1. bismuth indate (R3c): r2SCAN meta-GGA Bi c-axis RMS displacement at 298 K 0.081 angstrom, square root of the mean-square displacement (MSD) of Bi along an axis normal to c at 298 K 0.088 angstrom, In c-axis RMS displacement at 298 K 0.078 angstrom, square root of the mean-square displacement (MSD) of In along an axis normal to c at 298 K 0.075 angstrom, O c-axis RMS displacement at 298 K 0.093 angstrom, square root of the mean-square displacement (MSD) of O along an axis normal to c at 298 K 0.095 angstrom
2. CuInSeS (R3m): r2SCAN meta-GGA Cu c-axis RMS displacement at 298 K 0.145 angstrom, square root of the mean-square displacement (MSD) of Cu along an axis normal to c at 298 K 0.135 angstrom, In c-axis RMS displacement at 298 K 0.113 angstrom, square root of the mean-square displacement (MSD) of In along an axis normal to c at 298 K 0.113 angstrom, Se c-axis RMS displacement at 298 K 0.109 angstrom, square root of the mean-square displacement (MSD) of Se along an axis normal to c at 298 K 0.115 angstrom
3. ordered AgInTe1.5Se0.5 (C2): r2SCAN+rVV10 rms displacement of Te along the a axis at 298 K 0.147 angstrom, rms displacement of Te along the b axis at 298 K 0.140 angstrom, Te c-axis RMS displacement at 298 K 0.135 angstrom, rms displacement of Se along the a axis at 298 K 0.129 angstrom, rms displacement of Se along the b axis at 298 K 0.135 angstrom, Se c-axis RMS displacement at 298 K 0.141 angstrom
4. Tl2HgGeTe4 (I-42m): r2SCAN+rVV10 Te c-axis RMS displacement at 298 K 0.137 angstrom, square root of the mean-square displacement (MSD) of Te along an axis normal to c at 298 K 0.136 angstrom
5. FeAl2Se3S (P1): r2SCAN meta-GGA rms displacement of Fe along the a axis at 298 K 0.110 angstrom, rms displacement of Fe along the b axis at 298 K 0.103 angstrom, Fe c-axis RMS displacement at 298 K 0.119 angstrom, rms displacement of Al along the a axis at 298 K 0.103 angstrom, rms displacement of Al along the b axis at 298 K 0.102 angstrom, Al c-axis RMS displacement at 298 K 0.100 angstrom
6. CdInAsS (R3m): r2SCAN+rVV10 Cd c-axis RMS displacement at 298 K 0.132 angstrom, square root of the mean-square displacement (MSD) of Cd along an axis normal to c at 298 K 0.134 angstrom, In c-axis RMS displacement at 298 K 0.126 angstrom, square root of the mean-square displacement (MSD) of In along an axis normal to c at 298 K 0.120 angstrom, As c-axis RMS displacement at 298 K 0.119 angstrom, square root of the mean-square displacement (MSD) of As along an axis normal to c at 298 K 0.115 angstrom
7. AgCu4F7 (Imm2): r2SCAN meta-GGA rms displacement of F along the a axis at 298 K 0.140 angstrom, rms displacement of F along the b axis at 298 K 0.140 angstrom, F c-axis RMS displacement at 298 K 0.154 angstrom
8. Mg2InTaO6 (R3): r2SCAN meta-GGA O c-axis RMS displacement at 298 K 0.075 angstrom, square root of the mean-square displacement (MSD) of O along an axis normal to c at 298 K 0.071 angstrom
9. Sr2BiGaS5 (Cmc21): r2SCAN+rVV10 rms displacement of Ga along the a axis at 298 K 0.090 angstrom, rms displacement of Ga along the b axis at 298 K 0.099 angstrom, Ga c-axis RMS displacement at 298 K 0.101 angstrom, rms displacement of S along the a axis at 298 K 0.094 angstrom, rms displacement of S along the b axis at 298 K 0.107 angstrom, S c-axis RMS displacement at 298 K 0.105 angstrom
10. Cu2HgSiTeS3 (Cm): r2SCAN meta-GGA rms displacement of Si along the b axis at 298 K 0.092 angstrom, rms displacement of Te along the b axis at 298 K 0.106 angstrom
11. CuMgInTe3 (Cm): r2SCAN+rVV10 rms displacement of Cu along the a axis at 298 K 0.150 angstrom, rms displacement of Cu along the b axis at 298 K 0.139 angstrom, Cu c-axis RMS displacement at 298 K 0.152 angstrom, rms displacement of Mg along the a axis at 298 K 0.133 angstrom, rms displacement of Mg along the b axis at 298 K 0.142 angstrom, Mg c-axis RMS displacement at 298 K 0.137 angstrom
12. Cu2FeInS4 (I-42m): r2SCAN meta-GGA Cu c-axis RMS displacement at 298 K 0.128 angstrom, square root of the mean-square displacement (MSD) of Cu along an axis normal to c at 298 K 0.121 angstrom, Fe c-axis RMS displacement at 298 K 0.098 angstrom, square root of the mean-square displacement (MSD) of Fe along an axis normal to c at 298 K 0.097 angstrom, In c-axis RMS displacement at 298 K 0.107 angstrom, square root of the mean-square displacement (MSD) of In along an axis normal to c at 298 K 0.104 angstrom
13. CuS2F (C2221): r2SCAN+rVV10 rms displacement of Cu along the a axis at 298 K 0.079 angstrom, rms displacement of Cu along the b axis at 298 K 0.155 angstrom, Cu c-axis RMS displacement at 298 K 0.107 angstrom, rms displacement of S along the a axis at 298 K 0.085 angstrom, rms displacement of S along the b axis at 298 K 0.114 angstrom, S c-axis RMS displacement at 298 K 0.100 angstrom
14. Ag2MnSb2S6 (C2/m): r2SCAN meta-GGA Sb c-axis RMS displacement at 298 K 0.109 angstrom, S c-axis RMS displacement at 298 K 0.112 angstrom
15. ordered CuIn0.5Al0.5Se1.5S0.5 (P1): r2SCAN meta-GGA rms displacement of Al along the a axis at 298 K 0.099 angstrom, rms displacement of Al along the b axis at 298 K 0.099 angstrom, Al c-axis RMS displacement at 298 K 0.097 angstrom, rms displacement of Se along the a axis at 298 K 0.099 angstrom, rms displacement of Se along the b axis at 298 K 0.097 angstrom, Se c-axis RMS displacement at 298 K 0.101 angstrom
16. C40 tantalum digermanide: r2SCAN meta-GGA Ta c-axis RMS displacement at 298 K 0.054 angstrom, square root of the mean-square displacement (MSD) of Ta along an axis normal to c at 298 K 0.056 angstrom, Ge c-axis RMS displacement at 298 K 0.061 angstrom, square root of the mean-square displacement (MSD) of Ge along an axis normal to c at 298 K 0.068 angstrom
17. Ag2CdSiTe3Se (Cm): r2SCAN+rVV10 rms displacement of Ag along the a axis at 298 K 0.201 angstrom, rms displacement of Ag along the b axis at 298 K 0.201 angstrom, Ag c-axis RMS displacement at 298 K 0.201 angstrom, rms displacement of Cd along the a axis at 298 K 0.161 angstrom, rms displacement of Cd along the b axis at 298 K 0.152 angstrom, Cd c-axis RMS displacement at 298 K 0.171 angstrom
18. ZnGa2TeSe3 (P1): r2SCAN+rVV10 rms displacement of Te along the a axis at 298 K 0.099 angstrom, rms displacement of Te along the b axis at 298 K 0.100 angstrom, Te c-axis RMS displacement at 298 K 0.104 angstrom, rms displacement of Se along the a axis at 298 K 0.102 angstrom, rms displacement of Se along the b axis at 298 K 0.102 angstrom, Se c-axis RMS displacement at 298 K 0.097 angstrom
19. Ti3SeCl7 (P3): r2SCAN+U+rVV10 Ti c-axis RMS displacement at 298 K 0.128 angstrom, square root of the mean-square displacement (MSD) of Ti along an axis normal to c at 298 K 0.105 angstrom, Se c-axis RMS displacement at 298 K 0.112 angstrom, square root of the mean-square displacement (MSD) of Se along an axis normal to c at 298 K 0.107 angstrom, Cl c-axis RMS displacement at 298 K 0.134 angstrom, square root of the mean-square displacement (MSD) of Cl along an axis normal to c at 298 K 0.121 angstrom
20. Cu2HgSnSeS3 (Cm): r2SCAN meta-GGA rms displacement of S along the a axis at 298 K 0.106 angstrom, rms displacement of S along the b axis at 298 K 0.108 angstrom, S c-axis RMS displacement at 298 K 0.103 angstrom
21. In2Ga3P3S3 (Pmm2): r2SCAN meta-GGA rms displacement of In along the a axis at 298 K 0.108 angstrom, rms displacement of In along the b axis at 298 K 0.097 angstrom, In c-axis RMS displacement at 298 K 0.116 angstrom, rms displacement of Ga along the a axis at 298 K 0.091 angstrom, rms displacement of Ga along the b axis at 298 K 0.097 angstrom, Ga c-axis RMS displacement at 298 K 0.093 angstrom
22. MnAlCr2Se6 (R3): r2SCAN meta-GGA Se c-axis RMS displacement at 298 K 0.093 angstrom, square root of the mean-square displacement (MSD) of Se along an axis normal to c at 298 K 0.086 angstrom
23. lithium vanadium diphosphate (P21): r2SCAN+U rms displacement of Li along the a axis at 298 K 0.123 angstrom, rms displacement of Li along the b axis at 298 K 0.110 angstrom, Li c-axis RMS displacement at 298 K 0.121 angstrom, rms displacement of V along the a axis at 298 K 0.066 angstrom, rms displacement of V along the b axis at 298 K 0.065 angstrom, V c-axis RMS displacement at 298 K 0.068 angstrom
24. Na3MoO3F3 (R3): r2SCAN meta-GGA Na c-axis RMS displacement at 298 K 0.127 angstrom, square root of the mean-square displacement (MSD) of Na along an axis normal to c at 298 K 0.114 angstrom, Mo c-axis RMS displacement at 298 K 0.086 angstrom, square root of the mean-square displacement (MSD) of Mo along an axis normal to c at 298 K 0.085 angstrom, O c-axis RMS displacement at 298 K 0.124 angstrom, square root of the mean-square displacement (MSD) of O along an axis normal to c at 298 K 0.112 angstrom
25. CuMn2GeS4 (I-42m): r2SCAN meta-GGA S c-axis RMS displacement at 298 K 0.124 angstrom, square root of the mean-square displacement (MSD) of S along an axis normal to c at 298 K 0.122 angstrom
26. SiOF2 (P21): r2SCAN+rVV10 rms displacement of F along the a axis at 298 K 0.194 angstrom, rms displacement of F along the b axis at 298 K 0.192 angstrom, F c-axis RMS displacement at 298 K 0.181 angstrom
27. Y3Ag3TeS8 (R-3m): r2SCAN meta-GGA Ag c-axis RMS displacement at 298 K 0.213 angstrom, square root of the mean-square displacement (MSD) of Ag along an axis normal to c at 298 K 0.249 angstrom, Y c-axis RMS displacement at 298 K 0.149 angstrom, square root of the mean-square displacement (MSD) of Y along an axis normal to c at 298 K 0.095 angstrom, Te c-axis RMS displacement at 298 K 0.105 angstrom, square root of the mean-square displacement (MSD) of Te along an axis normal to c at 298 K 0.103 angstrom
28. MnGa2Te3S (P1): r2SCAN+rVV10 rms displacement of Mn along the a axis at 298 K 0.125 angstrom, rms displacement of Mn along the b axis at 298 K 0.118 angstrom, Mn c-axis RMS displacement at 298 K 0.130 angstrom, rms displacement of Ga along the a axis at 298 K 0.117 angstrom, rms displacement of Ga along the b axis at 298 K 0.118 angstrom, Ga c-axis RMS displacement at 298 K 0.111 angstrom
29. KAu(IO3)4 (C2): r2SCAN meta-GGA rms displacement of K along the a axis at 298 K 0.144 angstrom, rms displacement of K along the b axis at 298 K 0.169 angstrom, K c-axis RMS displacement at 298 K 0.192 angstrom, rms displacement of Au along the a axis at 298 K 0.096 angstrom, rms displacement of Au along the b axis at 298 K 0.103 angstrom, Au c-axis RMS displacement at 298 K 0.110 angstrom
30. Cu2HgGeSe2S2 (Fmm2): r2SCAN meta-GGA rms displacement of Cu along the a axis at 298 K 0.138 angstrom, rms displacement of Cu along the b axis at 298 K 0.126 angstrom, Cu c-axis RMS displacement at 298 K 0.141 angstrom, rms displacement of Hg along the a axis at 298 K 0.162 angstrom, rms displacement of Hg along the b axis at 298 K 0.135 angstrom, Hg c-axis RMS displacement at 298 K 0.154 angstrom
31. Cu2CdSiSe3S (Cm): r2SCAN meta-GGA rms displacement of Si along the a axis at 298 K 0.090 angstrom, rms displacement of Si along the b axis at 298 K 0.090 angstrom, Si c-axis RMS displacement at 298 K 0.088 angstrom, rms displacement of Se along the a axis at 298 K 0.103 angstrom, rms displacement of Se along the b axis at 298 K 0.098 angstrom, Se c-axis RMS displacement at 298 K 0.104 angstrom
32. C2H8Cl2MnN4O2 (Iba2): r2SCAN+rVV10 rms displacement of Mn along the a axis at 298 K 0.135 angstrom, rms displacement of Mn along the b axis at 298 K 0.112 angstrom, Mn c-axis RMS displacement at 298 K 0.144 angstrom, rms displacement of C along the a axis at 298 K 0.130 angstrom, rms displacement of C along the b axis at 298 K 0.119 angstrom, C c-axis RMS displacement at 298 K 0.161 angstrom